m-HfO$_2$, Lu–Cu complex ($\mathrm{Lu_{Hf}}$–$\mathrm{Cu_{i}}$), charge -1, spin 1/2, about C1 symmetry, nucleus: Cu with 4 O at 1.96 to 2.34 Å, 3 Hf at 2.59 to 2.74 Å and 1 Lu at 2.64 Å, part of the defect and with the most spin
functional: HSE06
remark: transition-metal guests' couplings missed their lab check; this charge is never the stable one
Fermi contact contribution to the ⁶³Cu hyperfine coupling: 1935 MHz
anisotropic part (A∥ − A$_{iso}$)/2 of the ⁶³Cu hyperfine interaction: 43.5 MHz